Computed values

DFT-r2SCAN predicts that cubic CrMnNiGa [F-43m] has a net magnetization of 0.39 μB per atom.